{"formula": "CuNiInF6", "sg": "P-31c, trigonal", "case": "T = 300 K", "xc": "r²SCAN+U", "median mean free path of heat carriers [nm]": 3.5, "median v_g of heat-carrying phonons [km s⁻¹]": 1.8, "κ-weighted median phonon relaxation time [ps]": 1.7}
{"formula": "MnF3", "sg": "C2/c, monoclinic", "case": "T = 600 K", "xc": "r²SCAN+U", "median mean free path of heat carriers [nm]": 3.7, "median v_g of heat-carrying phonons [km s⁻¹]": 2.5, "κ-weighted median phonon relaxation time [ps]": 1.4}
{"formula": "Sm2(CN2)3", "sg": "C2/m, monoclinic", "case": "T = 600 K", "xc": "r2SCAN", "median mean free path of heat carriers [nm]": 16, "median v_g of heat-carrying phonons [km s⁻¹]": 2.8, "κ-weighted median phonon relaxation time [ps]": 4.9}
{"formula": "Sr2Ca2As2O", "sg": "I4/mmm, tetragonal", "case": "T = 300 K", "xc": "r²SCAN+rVV10", "median mean free path of heat carriers [nm]": 28, "median v_g of heat-carrying phonons [km s⁻¹]": 2.8, "κ-weighted median phonon relaxation time [ps]": 9.8}
{"formula": "MgIn2Se4", "sg": "R-3m, rhombohedral", "case": "T = 600 K", "xc": "r²SCAN+rVV10", "median mean free path of heat carriers [nm]": 22, "median v_g of heat-carrying phonons [km s⁻¹]": 1.8, "κ-weighted median phonon relaxation time [ps]": 11}
{"formula": "K2PdS2", "sg": "Immm", "case": "at 300 K", "xc": "r2SCAN", "median mean free path of heat carriers [nm]": 14, "median v_g of heat-carrying phonons [km s⁻¹]": 2.4, "κ-weighted median phonon relaxation time [ps]": 5.6}
{"formula": "D022 NbPd3", "sg": "I4/mmm, tetragonal", "case": "T = 300 K", "xc": "r2SCAN", "median mean free path of heat carriers [nm]": 15, "median v_g of heat-carrying phonons [km s⁻¹]": 2.0, "κ-weighted median phonon relaxation time [ps]": 8.6}
{"formula": "Cu2C3S3", "sg": "P-1, triclinic", "case": "T = 300 K", "xc": "r2SCAN", "median mean free path of heat carriers [nm]": 3.7, "median v_g of heat-carrying phonons [km s⁻¹]": 2.4, "κ-weighted median phonon relaxation time [ps]": 1.7}